Task: estimate the HSE06 result for a regular C-C bond with added 2 H near the interface of SiO2 on the polar faces of 4H-SiC (model 4) (1.1 Å into the 4H-SiC from interface 1, the Si face, (0001), of 4H-SiC against SiO2) (remark: one site in one model; a metastable level; this method missed its lab check).
Answer: transition level above valence band of 4H-SiC (-1/-2) 2.62 eV

Task: estimate the r2SCAN + transition-state theory result for H_i defect in amorphous In-Zn oxide, cation ratio In:Zn = 1:5 (sample #1, 150 atoms) (remark: a learned potential made the glass; the activation energy is too high, to judge by measurements).
Answer: activation energy of the defect's diffusivity (charge +1, 100 to 400 °C) 1.17 eV and log10 of the diffusivity's Arrhenius prefactor in cm²/s (charge +1, 100 to 400 °C) -1.0

Q: What does r2SCAN with semicore states give for a Zn atom (bonded to 4 O at 1.93 to 2.11 Å) in amorphous In-Ga-Zn-O (In:Ga:Zn = 4:2:3) (pristine, quenched model 6) (remark: such values missed their lab check; a learned potential made the glass)?
A: The quadrupole coupling C_Q of ⁶⁷Zn is 25.2 MHz.

Task: estimate the r2SCAN+rVV10 result for CpH adsorbed on bare Rh(111) (1.01 intact molecules per nm²) (remark: this method missed its lab check).
Answer: adsorption energy (negative if bound) -2.63 eV

Q: What does CCSD(T) with measured sublimation enthalpies give for the reaction MoO2(acac)2(g) + 4 NH3(g) → Mo(s) + 4 HCN(g) + 6 CO(g) + 11 H2(g) (acac: acetylacetonate)?
A: The reaction enthalpy at 298 K is 12.91 eV.

Task: estimate the r2SCAN with semicore states result for an O atom (bonded to 1 In and 2 Ga at 1.82 to 2.15 Å) in amorphous In-Ga-Zn-O (In:Ga:Zn = 2:2:1) (pristine, quenched model 5) (remark: such values missed their lab check; a learned potential made the glass).
Answer: quadrupole coupling C_Q of ¹⁷O 5.31 MHz

Task: estimate the r2SCAN+rVV10 result for t-phase HfO2 (P42/nmc) with 3.12% Sr (cation-site basis) and 1.56% compensating O vacancies (O-site basis) (film constrained in plane to the (001) net of the polar phase, biaxially strained by -2%, own lowest-energy orientation, alloy modeled by one Hf31SrO63 SQS) (remark: the tetragonal cell is distorted, and is tetragonal only on average).
Answer: effective coordination number of Sr 7.9, mean bond length of Sr 2.509 Å, effective coordination number of Hf 6.7, mean bond length of Hf 2.117 Å, effective coordination number of O 3.4 and mean bond length of O 2.121 Å

Q: What does rev-vdW-DF2 give for the decomposition of adsorbed Mo(HCl)NCl4 to adsorbed MoNCl4 and HCl over the Mo/N-terminated (001) surface of β-Mo2N (remark: this method missed its lab check; only an estimate, as no saddle converged)?
A: The activation barrier from the adsorbed reactant is 0.24 eV.

Task: estimate the RPBE result for a 5-atom Ir cluster on Cu(111) (lowest form found, unreacted with the surface) (remark: the same calculation in r2SCAN+rVV10 missed its lab check; a larger cell may hold a lower, longer shape).
Answer: binding energy per atom against isolated adatoms (positive if bound) 1.35 eV, energy to detach one atom as an isolated adatom 1.61 eV, energy per atom relative to the bulk metal 1.59 eV, binding energy per atom against free atoms (positive if bound) 4.94 eV and energy to split into adsorbed clusters of 3 and 2 atoms 2.33 eV

Task: estimate the r2SCAN result for 1/2[1-10](111) slip in ScAl3 [No. 221] (interplanar spacing at the slip plane 2.29 Å, 3% compressive strain normal to the slip plane, work against the constant normal stress included) (remark: not checked against measurements).
Answer: unstable stacking fault energy (relaxed only along the normal) 1273 mJ/m², fraction of the slip at the energy's maximum (relaxed only along the normal) 0.6, greatest restoring stress (relaxed only along the normal) 12.30 GPa and fault energy after the whole slip (relaxed only along the normal) 728 mJ/m²

Q: What does scalar-relativistic PBE0 give for an isolated pair of neutral Cl and Hg atoms (lowest electronic state found, relative to the separate atoms) (remark: not checked against measurements)?
A: The interaction energy (0.7 Å apart) is 643.7 eV, the interaction energy (0.8 Å apart) is 387.1 eV, the interaction energy (0.9 Å apart) is 237.3 eV, the interaction energy (1 Å apart) is 149.4 eV, the interaction energy (1.1 Å apart) is 96.32 eV and the interaction energy (1.2 Å apart) is 62.89 eV.

Q: What does r2SCAN+rVV10 give for a loss peak (mostly the Ga-H stretch of GaH bonded to three N) in the infrared difference spectrum (after less before, reacting groups only, field normal to the surface, 20 cm-1 line width) of the step H* + H* → H2(g) (at two bonded surface atoms (Ga-H and N-H)) on otherwise clean GaN(10-10) (simulation cell of 1.3 nm²) (remark: not checked against measurements; the product may have lower forms)?
A: The infrared intensity lost (per cell, as that of one line of the same height) is 56 km/mol.

Q: What does ωB97M-V//ωB97X-D3(BJ) give for the gas-phase DI channel e⁻ + SiOF → 2e⁻ + SiO⁺ + F (remark: not checked against measurements)?
A: The thermochemical threshold energy at 0 K is 14.97 eV.

Q: What does r2SCAN give for one F atom replacing one O atom in a-InGaZnO4 at a reduced density of 5.24 g/cm³ (O site, d(Ga–O) = 1.82, 1.89 Å and d(Zn–O) = 2.03 Å in the defect-free cell) (remark: a learned potential made the glass; not checked against measurements; one site in one model; includes a lasting rearrangement of the glass)?
A: The transition level below conduction band (+1/-1) is -0.71 eV.

Q: What does ωB97M-V/SMD//B3LYP-D4 give for the aqueous cleavage of the Si-O bond of Si(OSi(OH)3)(OH)2-OSi(OH)3 (a cluster model of SiO2) by acid hydrolysis with H3O⁺ (with 3 extra explicit water molecules and 1 M etchant, via an associative route) (remark: this method missed its lab check; probably too high, as the hydronium must stay beside the bond)?
A: The electronic energy of the reactant complex relative to the separated reactants is -59.9 kJ/mol, the electronic energy of the first transition state relative to the separated reactants (Si-O forms) is -2.7 kJ/mol, the electronic energy of the intermediate relative to the separated reactants (adduct) is -8.0 kJ/mol, the electronic energy of the second transition state relative to the separated reactants (Si-O breaks and 2 H transfers) is 17.0 kJ/mol and the electronic energy of the product complex relative to the separated reactants is -36.5 kJ/mol.

Q: What does ωB97M-V//ωB97X-D3(BJ) give for the gas-phase dissociation RhCp(CO)(PMe3)⁺ → Rh(CO)(PMe3) + Cp⁺ (remark: not checked against measurements)?
A: The dissociation energy at 0 K is 5.63 eV.

Task: estimate the ωB97X-D3(BJ) result for gaseous Ru(allyl)Cl(CO)⁺ (doublet, cation of: (allyl)(carbonyl)chlororuthenium).
Answer: Hirshfeld charge on the Ru atom 0.62 e, Hirshfeld charge on the allyl ligand 0.34 e, Hirshfeld charge on the Cl atom -0.10 e, Hirshfeld charge on the carbonyl ligand 0.14 e, Hirshfeld spin population on the Ru atom 0.86 and Hirshfeld spin population on the allyl ligand 0.02

Q: What does r2SCAN + T-matrix and Boltzmann transport give for a H interstitial in zinc-blende GaAs (N_defect = 1e20 cm^-3, charge state +1, free-carrier scattering omitted) (remark: this method missed its lab check on dopants that give free carriers; the defect's scattering is probably a little low; rough, as an atom is too loosely held to be harmonic)?
A: The reduction of the lattice thermal conductivity at 300 K is 36 % and the added thermal resistivity at 300 K is 13 m K/kW.

Task: estimate the r2SCAN+rVV10 result for N2O adsorbed on bare Co(0001) (coverage 1.19 per nm², intact) (remark: this method missed its lab check; at best metastable, as a reacted form is lower in r2SCAN+rVV10).
Answer: adsorption energy (negative if bound) -0.91 eV

Task: estimate the HISS result for a substitutional C impurity at the O site in baddeleyite-type HfO2 (at the O site with 3 Hf neighbors (average distance 2.08 Å), spin moment 0 μB in the +4 charge state and 1 μB in the +3 charge state, with the +3 charge state in a metastable structure) (remark: it has rearranged away from the named sites; the host also self-traps holes; such values missed their lab check).
Answer: vertical emission energy if radiative (hole capture at charge +3) 1.86 eV and vertical photoionization energy (hole release from charge +4) 4.81 eV

Task: estimate the r2SCAN on HSE06 geometries result for substitutional Fe in diamond cubic Si [No. 227] (charge -1, spin 5/2, about Td symmetry, nucleus: Si with 4 Si at 2.35 to 2.36 Å, 7.7 Å from the atom with the most spin, mean of 12 alike) (remark: the isotropic part lacks core polarization).
Answer: isotropic ²⁹Si hyperfine coupling a -1.30 MHz and axial ²⁹Si hyperfine coupling b (A∥ = a + 2b) -0.24 MHz

Task: estimate the ωB97M-V/SMD//B3LYP-D4 with 12 explicit outer waters result for the aqueous equilibrium [Co(H2O)6]²⁺ + HPO4²⁻ ⇌ [Co(HPO4)(H2O)5] + H2O (ligand, in any protonation state: phosphate) (remark: this method missed its lab check; the method's mean absolute error on like measurements is 1.8 log units).
Answer: log10 of the binding constant at 25 °C 4.7 and standard Gibbs energy of reaction at 25 °C -26.7 kJ/mol

Task: estimate the HSE06 result for N on O's site in amorphous In-Ga-Zn oxide (In:Ga:Zn = 2:3:1) (at an O site originally bonded to Ga at 1.88 Å, Ga at 2.02 Å, Zn at 2.12 Å, In at 2.22 Å, Fermi level at the conduction band minimum, against ½N2 and ½O2) (remark: a learned potential made the glass; not checked against measurements, and a related check on crystals missed; one site in one model).
Answer: formation energy (charge +1) 6.20 eV and formation energy (charge -1) 3.55 eV

Q: What does ωB97M-V/SMD//B3LYP-D4 give for the aqueous cleavage of the Ga-N bond of GaCl2(H2O)-NH2 (a cluster model of GaN) by H3PO4 (3 further explicit waters, etchant at 1 mol/L, a path on which the metal first binds the new group) (remark: this method missed its lab check; includes the metal's uptake of water; the metal may hold too few waters)?
A: The Gibbs energy of the reactant complex relative to the separated reactants (25 °C) is 22.9 kJ/mol, the Gibbs energy of the intermediate relative to the separated reactants (with the bond whole and a new group other than water on the metal, 25 °C) is -7.5 kJ/mol, the Gibbs energy of the second transition state relative to the separated reactants (Ga-N breaks, 25 °C) is 51.9 kJ/mol and the Gibbs energy of the product complex relative to the separated reactants (25 °C) is -14.0 kJ/mol.

Q: What does PBE0-D3(BJ)//ωB97X-D3(BJ) give for the gas-phase dissociative electron attachment e⁻ + ZnH(SiMe3) → ZnH + SiMe3⁻ (remark: not checked against measurements)?
A: The thermochemical threshold energy at 0 K is 2.04 eV.

Task: estimate the r2SCAN+rVV10 result for yttrium-doped wurtzite AlN (16.7% of cation sites) ((0001) film with ε_xx = ε_yy = -3% in the film plane, one Al40Y8N48 SQS supercell, all dipoles reversed together via the layered hexagonal structure).
Answer: volume per cation site (at the transition state) 22.84 Å³, c/a ratio (at the transition state) 1.725 and calculated band gap (at the transition state) 2.6 eV

Task: estimate the r2SCAN+rVV10 result for the reaction SiHCl2* → SiCl2* + H* (decomposition of an adsorbed fragment; the group's H moves to a surface Si atom that is three or more bonds from its site, and its Si atom bonds to a surface Ge atom that is two bonds from its site) at the two atoms of one dimer (Si-SiHCl2 and Si-H) on otherwise bare Si0.5Ge0.5(001)-2×1 surface, biaxially strained by −2.0% to match the in-plane lattice of Si (surface supercell of 2.36 nm²) (remark: one random arrangement of the alloy; the reference surface relaxed to a lower form).
Answer: length of the new H-Si bond in the product 1.49 Å and length of the new Si-Ge bond in the product 2.47 Å

Task: estimate the LAK + Landauer transport result for interstitial-site C at the 64° asymmetric boundary joining (8 -9 1 12) and (3 2 -5 -18) grain surfaces in Ru (hcp) (106 sites prescreened with a machine-learned potential, this one at rank 1 from the most stable, 0.8 solute atoms per square nanometre) (remark: the same calculation in r2SCAN missed its lab check on pure metals' clean boundaries).
Answer: specific resistance added to the clean boundary's 0.015 fΩ m², specific resistance 0.714 fΩ m², mean electron reflection probability (incident from the (8 -9 1 12) grain) 54.3 %, mean electron reflection probability (incident from the (3 2 -5 -18) grain) 56.2 % and Landauer conductance per area 0.7745 ×10¹⁵ S/m²

Q: What does r2SCAN on r2SCAN+rVV10 geometries give for an N atom (in C16H42N4Zr; bonded to H, 2 C and Zr) of reacted Zr(NEt2)4 (turned into C16H42N4Zr (with H2 from the slab, on O)) on α-cristobalite SiO2(101) with 4.9 single silanols per nm² (coverage 0.61 per nm²) (remark: other products may be lower)?
A: The Bader charge of N (ground state) is -1.19 e, the Bader charge of N (with the core hole, counting its charge) is -1.21 e and the adsorbate's gain of Bader electrons with the core hole (which overstates the charge transfer) is 0.07.

Q: What does rev-vdW-DF2 give for the reaction of adsorbed SiN(CH3)2 with adsorbed H to form adsorbed HN(CH3)2 and adsorbed Si on Si-terminated PtSi(011) (indexed with b < a < c) (remark: this method missed its lab check; the saddle is only one stage's, and another may be higher; DFT didn't follow the whole path)?
A: The activation barrier from the separately adsorbed reactants is 1.57 eV.

Task: estimate the r2SCAN-D4//ωB97X-D3(BJ) result for the gas-phase dissociative ionization e⁻ + AlH(iBu) → Al(iBu)⁺ + H + 2 e⁻ (remark: not checked against measurements).
Answer: thermochemical threshold energy at 0 K 9.23 eV

Task: estimate the rev-vdW-DF2 result for TaBr4/Al3Ta(110) (Al-terminated).
Answer: zero-point energy change on adsorption 0.02 eV, net Bader charge on the adsorbate -1.69 e, work function change on adsorption (one adsorbate per 1.4 nm²) 0.32 eV and highest harmonic wavenumber of the adsorbate 191 cm-1